DFT results

gas-phase reaction GeF₃(NH₂)⁻ → GeF₃⁻ + NH₂
functional: ωB97M-V//ωB97X-D3(BJ)
remark: not checked against measurements
energy of dissociation at 0 K: 0.79 eV

the gas-phase dissociation Si(OMe)2(OEt)⁺ → Si(OMe)(OEt) + OCH3⁺ (rearranged)
functional: ωB97M-V//ωB97X-D3(BJ)
remark: not checked against measurements
energy of dissociation at 0 K: 3.93 eV

gas-phase dissociation AlH(NEtMe)⁺ → AlH + NEtMe⁺ (rearranged)
functional: ωB97M-V//ωB97X-D3(BJ)
remark: not checked against measurements
energy of dissociation at 0 K: 1.38 eV

gas-phase dissociation SiCpH3⁻ → SiCpH2⁻ (rearranged) + H
functional: ωB97M-V//ωB97X-D3(BJ)
remark: not checked against measurements; the ion is at best metastable
energy of dissociation at 0 K: 1.63 eV

unimolecular dissociation pathway SiF₂(OH)⁻ → OH⁻ + SiF₂ in vacuum
functional: ωB97M-V//ωB97X-D3(BJ)
remark: not checked against measurements
energy of dissociation at 0 K: 3.66 eV

gas-phase dissociation SnCl(NMe2)⁺ → Sn(NMe2) + Cl⁺
functional: ωB97M-V//ωB97X-D3(BJ)
remark: not checked against measurements; a structure keeps a stray imaginary mode
energy of dissociation at 0 K: 9.27 eV

gas-phase dissociation La(CF3)2⁻ (rearranged) → La(CF3)⁻ (rearranged) + CF3
functional: ωB97M-V//ωB97X-D3(BJ)
remark: not checked against measurements; far from the other functionals
energy of dissociation at 0 K: 3.93 eV

the gas-phase dissociation GaMe2(CH2SiMe3)⁻ → GaMe(CH2SiMe3) + CH3⁻
functional: ωB97M-V//ωB97X-D3(BJ)
remark: not checked against measurements; the ion is at best metastable
energy of dissociation at 0 K: 3.16 eV

GaF₂I⁻(g) → GaF₂⁻(g) + I(g)
functional: ωB97M-V//ωB97X-D3(BJ)
remark: not checked against measurements
energy of dissociation at 0 K: 1.85 eV

gas-phase dissociation MoCp2F2⁻ (rearranged) → MoCpF2 + Cp⁻
functional: ωB97M-V//ωB97X-D3(BJ)
remark: not checked against measurements; a ground state's spin is unsure
energy of dissociation at 0 K: 1.85 eV

the gas-phase dissociation GaMe(nBu)⁺ → Ga(nBu) + CH3⁺
functional: ωB97M-V//ωB97X-D3(BJ)
remark: not checked against measurements
energy of dissociation at 0 K: 5.64 eV

gas-phase unimolecular decomposition of the P₂H₄ cation to PH₂PH + H⁺, parent molecule: diphosphane
functional: ωB97M-V//ωB97X-D3(BJ)
remark: not checked against measurements
energy of dissociation at 0 K: 7.99 eV

gas-phase dissociation SnMe2(tBu)⁺ → SnMe2⁺ + tBu
functional: ωB97M-V//ωB97X-D3(BJ)
remark: not checked against measurements
energy of dissociation at 0 K: 2.76 eV

unimolecular dissociation pathway B(GeH₃)Cl₂⁻ → GeH₃⁻ + BCl₂ in vacuum
functional: ωB97M-V//ωB97X-D3(BJ)
remark: not checked against measurements
energy of dissociation at 0 K: 2.55 eV

gas-phase dissociation HfCl(NMe2)2⁻ → Hf(NMe2)2⁻ + Cl
functional: ωB97M-V//ωB97X-D3(BJ)
remark: not checked against measurements
energy of dissociation at 0 K: 5.69 eV

gas-phase dissociation Ta(NtBu)H3⁺ (rearranged) → TaH3 + NtBu⁺ (rearranged)
functional: ωB97M-V//ωB97X-D3(BJ)
remark: not checked against measurements; unsure, as CCSD(T) disagrees
energy of dissociation at 0 K: 4.50 eV